| compound | space group | case | functional | remark | result | experimental value |
|---|---|---|---|---|---|---|
| tetragonal WRu₂Ni | P4/mmm | cell parameters taken from NbRu₂Ni | MACE-MPA-0 (machine-learned potential) | - | frequency of the lowest Γ-point optical mode (negative values denote imaginary frequencies) 91.14 cm^-1 | - |
| hexagonal Ta₃Te₄ | P6₃/m | - | PET-MAD-S 1.6 (machine-learned potential) | - | GH 39.01 GPa; VRH Young's modulus 96.93 GPa; elastic stiffness constant C11 91.11 GPa; elastic stiffness constant C12 41.37 GPa; elastic stiffness constant C13 42.93 GPa; elastic stiffness constant C33 137.0 GPa | - |
| TiPdAl | P63/mmc | - | PET-OMAD-S (machine-learned potential) | - | GH 48.76 GPa; VRH Young's modulus 131.4 GPa; elastic stiffness constant C11 253.4 GPa; elastic stiffness constant C12 118.4 GPa; elastic stiffness constant C13 82.60 GPa; elastic stiffness constant C33 223.4 GPa | - |
| rhombohedral Cd₃HgS₂Te₂ | R3m | - | Stillinger-Weber (force field) | - | frequency of the lowest Γ-point optical mode (negative values denote imaginary frequencies) 36.47 cm^-1 | - |
| monoclinic NaHfZrN₃ | C2/m | - | r2SCAN+D3(BJ)-ATM | doubtful: it includes the strain energy of another functional's geometry | heat of formation -1.68 eV atom⁻¹ | - |
| monoclinic Ba₃Mg₂As₄ | C2/m | - | DFT (PBEsol) | without LO-TO splitting | highest Γ-point phonon frequency 267 cm^-1 | - |
| rhombohedral IGZO | R3m | under uniaxial strain of +1.5% in the [1-100] direction | DFT (r2SCAN) | - | frequency of the lowest Γ-point optical mode (negative values denote imaginary frequencies) 89.89 cm^-1; ⟨ε∞⟩ 4.094; polarization-averaged long-wavelength refractive index 2.023 | unstrained InGaZnO4 (phase not stated): electronic permittivity 3.6 |
| tetragonal MgTa₂Zr | P4mm | - | DFT (r2SCAN) | - | cell volume per atom 19.9 Å3/atom | - |
| orthorhombic NbW₂RuC₄ | Cmm2 | - | DFT-LDA | - | cell volume per atom 10.2 Å3/atom | - |
| monoclinic Ba₂LaNbO₆ | C2/m | under uniaxial strain of +2% in the [010] direction, other dimensions fixed | hybrid DFT (HSE06) | - | calculated minimum direct band gap 4.606 eV | - |
| monoclinic W₄Se₅STe₂ | Cm | - | rVV10 | - | bulk modulus B 48 GPa | - |
| tetragonal MgZn₂O₃ | I-4m2 | - | PET-OMat-S (machine-learned potential) | - | cell volume per atom 12.3 Å3/atom | - |